First-principles data

Th3S3H3IBr2 (Cm) by r2SCAN+D3(BJ) → volume 24.0 Å³ per atom
HfW2O8 (P-3m1), (0001) plane strained biaxially by -0.8% by r2SCAN+D3(BJ) → volume 16.0 Å³ per atom